| Compound | System | Method | Remark | Position of the +2/0 charge transition level relative to the valence-band maximum of 4H-SiC [eV] | Position of the +1/0 charge transition level relative to the valence-band maximum of 4H-SiC [eV] |
|---|---|---|---|---|---|
| O vacancy near the interface of SiO2 on both polar faces of 4H-SiC | 0.9 Å into a-SiO2 from interface 1, SiO2/4H-SiC(0001) (Si face) | r2SCAN | one site in one model; one charge is only metastable; the same calculation in HSE06 missed its lab check | -0.13 | -0.57 |